Simulation summary

Q: What does optB86b-vdW on r²SCAN geometries give for interstitial Cu in ZrSi2 (space group Cmcm) (remark: not checked against measurements)?
A: The dissolution energy of Cu, referenced to bulk Cu is 0.74 eV.

Q: What does r²SCAN+rVV10 on r²SCAN geometries give for an additional La atom in porous low-k organosilicate (SiCOH) containing two CH3 groups for every three Si (total cell charge 0, mean over cells of the lowest-energy site) (remark: not checked against measurements; the glass is a bond-switching model)?
A: The heat of solution relative to bulk La is 0.86 eV and the solution energy relative to a free lanthanum atom is -3.36 eV.

Task: estimate the PBE0-D3(BJ) on r²SCAN+rVV10 geometries result for one NH3 molecule in Si$_{52}$N$_{56}$H$_{16}$ model of Si-rich a-SiN:H with 13% hydrogen content (most favorable site in one cell, center to nearest glass atom 1.14 Å before insertion, shortest contact after insertion 1.72 Å for H–N) (remark: not checked against measurements; the glass is a bond-switching model; bonds of the glass change; for the intact gas, which may also react with the glass).
Answer: gas insertion energy E$_{ins}$ (w.r.t. the free gas, negative for binding) 1.77 eV

Task: estimate the PBEsol on r²SCAN geometries result for interstitial molybdenum in niobium diboride (space group P6/mmm) (remark: not checked against measurements; it pushes an atom of B off its site).
Answer: dissolution energy of Mo, referenced to bulk Mo 9.88 eV

Q: What does r2SCAN give for interstitial platinum in niobium disilicide (space group P6$_2$22) (remark: not checked against measurements)?
A: The dissolution energy of Pt, referenced to bulk Pt is 2.15 eV.

Task: estimate the PBEsol on r²SCAN geometries result for Nb on Mo's site in MoSi2 (space group I4/mmm) (remark: not checked against measurements; may not be converged with the cell's size).
Answer: solution energy of Nb relative to bulk Nb and bulk Mo 0.14 eV

Task: estimate the r²SCAN on r²SCAN+rVV10 geometries result for one CH4 molecule in TiSi$_2$O$_6$ with an amorphous structure (most favorable site in one cell, center to nearest glass atom 3.24 Å before insertion, shortest contact after insertion 2.45 Å for H–O) (remark: not checked against measurements; a learned potential made the glass).
Answer: gas insertion energy E$_{ins}$ (w.r.t. the free gas, negative for binding) -0.07 eV

Task: estimate the RPBE on r²SCAN geometries result for a substitutional tin impurity at the silicon site in trimolybdenum silicide (space group Pm-3n) (remark: not checked against measurements).
Answer: solution energy of Sn relative to bulk Sn and bulk Si 1.79 eV

Q: What does PBEsol on r²SCAN geometries give for P interstitial in a-Hf$_{41}$Si$_{11}$N$_{48}$ (initially placed in the largest voids and relaxed, averaged over sites) (remark: not checked against measurements; a learned potential made the glass)?
A: The heat of solution relative to bulk P is -0.78 eV.

Task: estimate the PBEsol on r²SCAN geometries result for K on Au's site in AuAl2 (space group Fm-3m) (remark: not checked against measurements).
Answer: solution energy of K relative to bulk K and bulk Au 5.29 eV

Q: What does r2SCAN give for Cr on Nb's site in Nb (space group Im-3m) (remark: not checked against measurements)?
A: The dissolution energy of Cr, referenced to bulk Cr is 0.51 eV.

Task: estimate the PBEsol on r²SCAN geometries result for Bi interstitial in a-Ni$_{60}$Nb$_{40}$ (initially placed in the largest voids and relaxed, averaged over sites) (remark: not checked against measurements; a learned potential made the glass).
Answer: heat of solution relative to bulk Bi 1.87 eV

Task: estimate the rev-vdW-DF2 on r²SCAN+rVV10 geometries result for one H2O molecule in GeSe$_2$ with an amorphous structure (most favorable site in one cell, center to nearest glass atom 2.76 Å before insertion, shortest contact after insertion 2.35 Å for H–Se) (remark: not checked against measurements; a learned potential made the glass).
Answer: gas insertion energy E$_{ins}$ (w.r.t. the free gas, negative for binding) -0.56 eV

Q: What does RPBE on r²SCAN geometries give for Ca on V's site in VN (space group P-6m2) (rich limits set by the pure elements or spontaneous vacancies, ignoring other compounds) (remark: not checked against measurements; a structure wasn't relaxed in its final electronic state)?
A: The Ca impurity formation energy in the V-rich limit, referenced to bulk Ca is 4.70 eV and the Ca impurity formation energy in the N-rich limit, referenced to bulk Ca is 2.76 eV.

Task: estimate the DD-PBE0 on r²SCAN geometries result for an extra Rh atom in organosilicate glass (SiCOH) with CH$_2$ as a quarter of its bridges (charge q = +1, E$_F$ − E$_{VBM}$ = E$_g$/2, mean of the per-cell minimum-energy sites) (remark: not checked against measurements; the glass is a bond-switching model; this method may prefer other sites).
Answer: solution energy relative to a free rhodium atom -0.96 eV

Q: What does r2SCAN give for a substitutional germanium impurity at the nitrogen site in tantalum heminitride (space group P-31m) (lowest-energy inequivalent site, rich limits bounded by the elemental phases or spontaneous vacancy formation, competing compounds not considered) (remark: not checked against measurements)?
A: The Ge impurity formation energy in the Ta-rich limit, referenced to bulk Ge is 3.05 eV and the Ge impurity formation energy in the N-rich limit, referenced to bulk Ge is 6.13 eV.

Q: What does PBEsol on r²SCAN geometries give for a substitutional iridium impurity at the tantalum site in ditantalum carbide (space group P-3m1) (remark: not checked against measurements)?
A: The solution energy of Ir relative to bulk Ir and bulk Ta is 1.75 eV.

Task: estimate the RPBE on r²SCAN geometries result for Hf on Ni's site in Ni3Si (space group Pm-3m) (rich limits set by the pure elements or spontaneous vacancies, ignoring other compounds) (remark: not checked against measurements).
Answer: Hf impurity formation energy in the Ni-rich limit, referenced to bulk Hf 0.59 eV and Hf impurity formation energy in the Si-rich limit, referenced to bulk Hf 0.02 eV

Q: What does PBEsol on r²SCAN geometries give for Mg interstitial in a-Zr$_{41}$Si$_{11}$N$_{48}$ (initially placed in the largest voids and relaxed, averaged over sites) (remark: not checked against measurements; a learned potential made the glass; the glass settled further at some sites)?
A: The heat of solution relative to bulk Mg is -0.04 eV.

Q: What does optB86b-vdW on r²SCAN geometries give for a substitutional silver impurity at the phosphorus site in molybdenum monophosphide (space group P-6m2) (remark: not checked against measurements)?
A: The solution energy of Ag relative to bulk Ag and bulk P is 3.90 eV.

Q: What does PBEsol on r²SCAN geometries give for interstitial chromium in zirconium(IV) carbide (space group Fm-3m) (remark: not checked against measurements)?
A: The dissolution energy of Cr, referenced to bulk Cr is 6.16 eV.

Q: What does PBEsol on rescaled r²SCAN geometries give for interstitial oxygen in hafnium diboride (space group P6/mmm) (preferred site, O with 1 B nearest neighbors, H$_2$O as O source and H$_2$ as by-product) (remark: not checked against measurements)?
A: The dissolution energy neglecting zero-point vibrations is 4.49 eV and the ZPE-corrected solution energy (ZPE from r2SCAN) is 4.33 eV.

Q: What does PBEsol on r²SCAN geometries give for Co interstitial in a-GeS$_2$ (charge q = +3, E$_F$ − E$_{VBM}$ = E$_g$/2, mean of the per-cell minimum-energy sites) (remark: not checked against measurements; a learned potential made the glass; the guest binds to a flaw of the glass in some cells; charge or spin leaves the guest in some cells; an electronic state is unsure; this method may prefer other sites)?
A: The heat of solution relative to bulk Co is 3.45 eV and the solution energy relative to a free cobalt atom is -2.37 eV.

Q: What does PBEsol on r²SCAN geometries give for Ge on C's site in W2C (space group P-31m) (the lowest of the inequivalent sites, rich limits set by the pure elements or spontaneous vacancies, ignoring other compounds) (remark: not checked against measurements)?
A: The Ge impurity formation energy in the W-rich limit, referenced to bulk Ge is 4.54 eV and the Ge impurity formation energy in the C-rich limit, referenced to bulk Ge is 4.75 eV.